Computed values

According to PBEsol+DMFT, MnFeAl2 (space group P4/mmm) (-1% biaxial strain in the (100) plane) has a largest persistent d-electron local moment in the paramagnet of 2.217 μB and a max. d-shell μ_inst of 2.715 μB.

According to PBEsol+DMFT, Ta3Mo (space group Cmcm) has a largest persistent d-electron local moment in the paramagnet of 0.103 μB, a max. d-shell μ_inst of 1.734 μB and a quasiparticle mass renormalisation of 1.021.

According to PBEsol+DMFT, LiInRuH6 (space group P312) has a largest persistent d-electron local moment in the paramagnet of 0.055 μB and a max. d-shell μ_inst of 1.297 μB.

At the PBEsol+DMFT level, Nb4Rh (space group I4/m) shows a largest persistent d-electron local moment in the paramagnet of 0.094 μB, a max. d-shell μ_inst of 1.735 μB and a quasiparticle mass renormalisation of 1.114.

At the PBEsol+DMFT level, Tl2Ti2O7 (space group C2/m) shows a largest persistent d-electron local moment in the paramagnet of 0.000 μB and a max. d-shell μ_inst of 1.196 μB.

According to PBEsol+DMFT, Ti2MnVPt4 (space group Cmmm) has a largest persistent d-electron local moment in the paramagnet of 3.512 μB and a max. d-shell μ_inst of 3.675 μB.

According to PBEsol+DMFT, TiCo2Pt (space group P4/mmm) (-0.75% (001) biaxial strain) has a largest persistent d-electron local moment in the paramagnet of 0.436 μB, a max. d-shell μ_inst of 1.595 μB and a quasiparticle mass renormalisation of 1.727.

At the PBEsol+DMFT level, ZrRhBi (space group F-43m) (on the lattice of ZrRhSb) shows a largest persistent d-electron local moment in the paramagnet of 0.018 μB and a max. d-shell μ_inst of 1.155 μB.

At the PBEsol+DMFT level, YNi2P2 (space group P-3m1) (on the lattice of ScNi2P2) shows a largest persistent d-electron local moment in the paramagnet of 0.068 μB, a max. d-shell μ_inst of 1.015 μB and a quasiparticle mass renormalisation of 1.167.

At the PBEsol+DMFT level, TiCu2 (space group Cmcm) shows a largest persistent d-electron local moment in the paramagnet of 0.314 μB, a max. d-shell μ_inst of 1.694 μB and a quasiparticle mass renormalisation of 1.369.

According to PBEsol+DMFT, hexagonal FeGe (space group P6/mmm) has a largest persistent d-electron local moment in the paramagnet of 1.200 μB, a max. d-shell μ_inst of 2.017 μB and a quasiparticle mass renormalisation of 2.945.

At the PBEsol+DMFT level, Zr3NiO (space group Cmcm) (+0.75% (010) biaxial strain) shows a largest persistent d-electron local moment in the paramagnet of 0.040 μB, a max. d-shell μ_inst of 1.058 μB and a quasiparticle mass renormalisation of 1.057.

At the PBEsol+DMFT level, MgZrRhZn (space group F-43m) shows a largest persistent d-electron local moment in the paramagnet of 0.057 μB, a max. d-shell μ_inst of 1.135 μB and a quasiparticle mass renormalisation of 1.032.

According to PBEsol+DMFT, W4Nb3 (space group R-3m) has a largest persistent d-electron local moment in the paramagnet of 0.057 μB, a max. d-shell μ_inst of 1.710 μB and a quasiparticle mass renormalisation of 1.034.

According to PBEsol+DMFT, NbRhCoNi3 (space group R3m) (remark: not the ground state) has a largest persistent d-electron local moment in the paramagnet of 0.701 μB, a max. d-shell μ_inst of 1.749 μB and a quasiparticle mass renormalisation of 1.698.

At the PBEsol+DMFT level, VW2N3 (space group Cm) (at the lattice parameters of TaW2N3) shows a largest persistent d-electron local moment in the paramagnet of 0.323 μB, a max. d-shell μ_inst of 1.777 μB and a quasiparticle mass renormalisation of 1.213.